At the transition-state theory on optB88-vdW//r2SCAN+rVV10 (no better than guessing on published processes) level, the initial uptake of tricarbonyl(trimethylenemethane)ruthenium after the inhibitor aniline (100 Pa; a layer with a one-molecule gap in each cell wherever it stays) on clean Ru(0001) vs. β-Si3N4(0001) (6.0 OH/nm², 6.0 NH/nm²) (at 10 Pa precursor) (remark: r2SCAN+rVV10 missed its lab check on sticking probabilities; first steps on ideal surfaces, not a film's selectivity; the slab has a lower form; this approach missed its lab check on selectivity; uptake on Ru(0001) may be too high; uptake on hydroxylated Si3N4 may be too low) shows a decimal log of the ratio of uptake rates on Ru(0001) and on OH-terminated Si3N4 at 150 °C of 12.8.

According to CCSD(T) with measured sublimation enthalpies and rev-vdW-DF2's formation energy of the solid, the reaction 14 Al(CH3)2Cl(g) + TiF4(g) → Al3Ti(s) + 7 Al(CH3)Cl2(g) + 4 AlF(g) + 21 CH3(g) has a reaction enthalpy at 298 K of 40.52 eV.

According to optB88-vdW//rev-vdW-DF2, Rh(cyclo[CCHCHCHCH])(cod) adsorbed on Rh(211) (cod: 1,5-cyclooctadiene) (remark: the same calculation in rev-vdW-DF2 missed its lab check) has a formation energy relative to Rh(s), CH4(g) and H2(g) of 10.32 eV.

At the hybrid DFT (HSE06) level, Ta at an interstitial site (Ta_i) in beta-Si3N4 (charge -2, spin 1/2, about C1 symmetry, nucleus: Ta with 5 N at 2.39 to 2.69 Å and 3 Si at 2.46 to 2.70 Å, part of the defect and with the most spin) (remark: transition-metal guests' couplings missed their lab check; a lower, rearranged state exists; much of the isotropic part may be the PAW potential's error; the PAW potential made test molecules' isotropic parts too large; the orbital term is left out, and may be large; the isotropic part lacks core polarization; in a test radical the isotropic part was over 25% off the all-electron value) shows an A_iso(¹⁸¹Ta) of 723 MHz.

According to LAK on r2SCAN geometries, an O atom (bonded to 1 Ga and 2 Zn; 3.73 Å from the defect) at an O vacancy holding two H (charge +2; as one H on metal and a hydroxyl; the missing O was bonded to 3 In and 1 Zn; nearest metals Zn at 1.9 Å, In at 2.0 Å, In at 2.3 Å, In at 2.9 Å and Zn at 3.7 Å) in amorphous multicomponent oxide with In, Ga and Zn cations in a mole ratio of 1:1:2 (remark: such values missed their lab check; a learned potential made the glass; the sign means little, as η is near 1) has a nuclear quadrupole coupling constant C_Q of ¹⁷O of 4.22 MHz.

According to r2SCAN with HSE06 band edges, interstitial Co in wurtzite ZnO [P63mc] (with the pure elements as reservoirs) (remark: a lower state may be missing; not checked against measurements) has a defect formation enthalpy with the Fermi energy at midgap of 1.51 eV and a most stable charge state with the Fermi level at midgap of 2 e.

According to harmonic transition-state theory on r2SCAN+rVV10//rev-vdW-DF2, TiBr4(a) → TiBr3(a) + Br(a) on the Si-terminated (111) face of TiSi2, Strukturbericht C54 (remark: the same calculation in rev-vdW-DF2 missed its lab check on barriers) has a log10 k_fwd (s⁻¹) at 200 °C of 9.6, a log10 k_fwd (s⁻¹) at 300 °C of 10.1, a log10 k_fwd (s⁻¹) at 400 °C of 10.5, a log10 of the backward rate constant in site⁻¹ s⁻¹ at 300 °C and unit coverages of 7.8 and a log10 of the reaction probability per gas-surface collision at 300 °C of 0.0.

According to r2SCAN + T-matrix and Boltzmann transport, a substitutional K dopant (KC) in diamond (C) (defect density 1e20 cm-3, +1 charge state, 2 unpaired spins, electron-phonon scattering not included) (remark: this method missed its lab check on dopants that give free carriers; leaves out scattering by the defect's spin or reorientation) has a κ_lat at room temperature with the defects modeled as pure mass disorder of 820 W m⁻¹ K⁻¹ and a LTC at room temperature with the defect modelled solely by changes in interatomic force constants of 646 W m⁻¹ K⁻¹.